Calculated properties

## Cs2BaSn2S4 in C2/m
HSE06 results
unit-cell edge length a: 18.55 Å
b: 4.213 Å
c: 8.880 Å
density: 4.140 g/cm3
⟨d_NN⟩: 2.830 Å
lattice parameter β (conventional cell): 117.3 deg

## MoNiAs in P-62m, hexagonal, Ge-for-As substitution (Ge_As) (3-fold site), 1 in 9
r2SCAN results
unit-cell edge length a: 5.971 Å
c: 3.893 Å
avg. dopant–NN distance (3 neighbors): 2.310 Å
relative change in mean atomic volume: -0.012 %

## CsK2CdF5 in Immm, orthorhombic
r2SCAN results
unit-cell edge length a: 4.376 Å
b: 6.415 Å
c: 12.51 Å
density: 3.956 g/cm3
⟨d_NN⟩: 2.410 Å
mean bond length at the K site for 7-fold coordination: 2.740 Å

## Fe8Co7Ni in I4/mmm, tetragonal
r2SCAN results
unit-cell edge length a: 5.680 Å
c: 11.36 Å

## Ta2As3P in C2/m, monoclinic, Sb-for-As substitution (Sb_As) (8-fold site), 1 in 18
r2SCAN results
unit-cell edge length a: 9.316 Å
b: 3.413 Å
c: 13.42 Å
avg. dopant–NN distance (8 neighbors): 2.893 Å
relative change in mean atomic volume: 1.013 %

## SiSn in Pmm2, orthorhombic, C-for-Sn substitution (C_Sn) (site 4 of 6), 8.33% C
r2SCAN results
unit-cell edge length a: 4.130 Å
b: 4.167 Å
c: 17.65 Å
avg. dopant–NN distance (4 neighbors): 2.244 Å
relative change in mean atomic volume: -6.287 %

## Au3Sn2Sb2 in C2/m, monoclinic, Ag-for-Au substitution (Ag_Au) (7-fold site), 1 in 12
r2SCAN results
unit-cell edge length a: 12.92 Å
b: 4.420 Å
c: 7.212 Å
avg. dopant–NN distance (7 neighbors): 2.879 Å
relative change in mean atomic volume: 0.125 %

## spinel GeCu2O4, Mo-for-Cu substitution (Mo_Cu), 1 in 8
r2SCAN results
unit-cell edge length a: 5.692 Å
c: 9.259 Å
avg. dopant–NN distance (4 neighbors): 2.065 Å
relative change in mean atomic volume: -1.184 %

## ZrNiB4 in Cmmm, orthorhombic, Co-for-Ni substitution (Co_Ni), 1 in 4
r2SCAN results
unit-cell edge length a: 7.131 Å
b: 9.105 Å
c: 3.260 Å
avg. dopant–NN distance (10 neighbors): 2.192 Å
relative change in mean atomic volume: -0.495 %

## MgIn2P2 in P63/mmc, hexagonal, Sn-for-P substitution (Sn_P), 1 in 16
r2SCAN results
unit-cell edge length a: 3.953 Å
c: 17.16 Å
avg. dopant–NN distance (6 neighbors): 2.861 Å
relative change in mean atomic volume: 1.725 %

## LiHg2TlS4 in I-42m, tetragonal
r2SCAN results
unit-cell edge length a: 5.845 Å
c: 11.66 Å

## PuO2 in Fm-3m, P substituting for O, 3.12% P
PBEsol results
unit-cell edge length a: 5.350 Å
avg. dopant–NN distance (4 neighbors): 2.501 Å
relative change in mean atomic volume: 1.955 %